orthorhombic In2NSb in Pmc21, #26; DFT-PBEsol; density of states within about 0.4 eV of the Fermi energy: 0.272 states/eV per atom; Hill shear modulus: 19.97 GPa; Young's modulus E in the Hill approximation: 54.73 GPa; Poisson's ratio (Voigt–Reuss–Hill average): 0.370; speed of sound (longitudinal, polycrystalline): 3.871 km/s; polycrystalline shear wave velocity: 1.758 km/s
Cs2AgAs in Cmcm, neutral Cs-on-Ag antisite, 32-atom cell; RS-DDH; computed widest DOS gap near the Fermi level E_F: 1.423 eV; computed HOMO-LUMO gap: 1.423 eV
MoSi2-type Au2Al; r2SCAN+SOC; formation enthalpy: -0.33 eV/atom [measured: Au2Al (phase not stated): formation enthalpy -25 kcal/mol, or -0.361 eV/atom (298 K)]
cubic HgTe in F-43m, #216, Ni incorporated on the Hg sublattice (Ni_Hg), 1 of 16 replaced; MACE-MPA-0 (machine-learned potential); ΔE_sub: 0.53 eV
beta-Mn-type Mo3Al2C, Cd incorporated on the Al sublattice (Cd_Al), 1 of 8 replaced; PET-MAD-S 1.6 (machine-learned potential); ΔE_sub: 1.44 eV
trigonal Zr2Pd4ZnAl in P-3m1, #164, (10-10) facet, film thickness 3.7 Å; DFT (LDA); density of states within about 0.2 eV of the Fermi energy: 0.807 states/eV per atom
half-Heusler TiPtGe in F-43m, Bi substituting for Pt, 12.5% Bi; DFT-r2SCAN; net magnetic moment of the simulation cell (spin only): 2.996 μB; largest atomic spin magnetic moment: 0.562 μB
triclinic CuWO4 in P-1, Ta substituting for W, 1 in 4; DFT-r2SCAN (remark: not the ground state); cell parameter a: 4.712 Å; b: 4.905 Å; unit-cell parameter c: 5.857 Å; average distance from the impurity site to the 6 nearest atoms: 2.005 Å; ΔV_atom/V_atom: 0.117 %
tetragonal Hf2Rh2Au in P4/mbm, #127; optB86b-vdW (remark: doubtful); density of states within about 0.2 eV of the Fermi energy: 0.769 states/eV per atom
Mg6IrZn in I4/mmm; DFT-HSE06; density of states within about 0.4 eV of the Fermi energy: 0.267 states/eV per atom; Hill shear modulus: 31.57 GPa; Young's modulus E in the Hill approximation: 79.89 GPa; C11: 119.3 GPa; C12: 17.02 GPa; C13: 46.65 GPa
cubic TiRuNiAl in F-43m, #216, neutral Al antisite on the Ni site (Al_Ni), pure-element reservoirs, 32-atom supercell; r2SCAN+rVV10; defect formation enthalpy ΔH_f: 0.62 eV
Ga4TeS3 in P3m1, neutral Ga vacancy (site 1 of 4), 32-atom cell, from the pure elements; MACE-MPA-0+D3(BJ) (machine-learned potential); defect formation enthalpy ΔH_f: 2.81 eV
monoclinic ordered Hf0.75Zr0.25S2 in Cm, #8; PET-OMAD-S+D3(BJ) (machine-learned potential); alloy formation enthalpy from the P63mc parent compounds ZrS2 and HfS2: 0.386 meV atom⁻¹
orthorhombic ordered Sn0.5Ge0.5Te in Pmc21, #26, sheet, 3L; r2SCAN+rVV10 (remark: doubtful); VBM depth below vacuum: 3.81 eV
monoclinic Ge3As2P in C2/m, #12, sheet, 1-layer-thick film; rVV10; direction-averaged hole mass m_h (harmonic mean): 1.204 m_e
orthorhombic Pd2Au2Zn in Fmmm, #69; PET-OMAD-S (machine-learned potential); cell volume per atom: 15.1 Å³/atom